First-principles data

Calculations on IrFeYSi2 (I-4m2, #119) ((001)-plane biaxial strain: -1%) with r²SCAN yield a lattice constant a of 3.979 Å, a cell length c of 9.763 Å, a density of 8.447 g/cm3, a mean distance to the closest neighbouring atom of 2.471 Å, a min. Y–1NN distance of 3.078 Å and a maximum first-shell bond length around yttrium of 3.149 Å. With r²SCAN, we obtain for RbPbCl3 (R-3) (+1.6% biaxial strain in the (11-20) plane) an average volume per atom of 36.8 Å^3/atom. Calculations on Sn2Ni3CoY4 (Cm, #8) ((010)-plane biaxial strain: -0.5%) with r²SCAN yield a density of states within about 0.2 eV of the Fermi energy of 0.653 states/eV per atom, a strain energy of 0.442 meV/atom and an average in-plane normal stress (+ tensile, − compressive) of -0.703 GPa. With GGA-PBEsol, we obtain for RbLiCuP (P21/m) an average volume per atom of 23.4 Å^3/atom.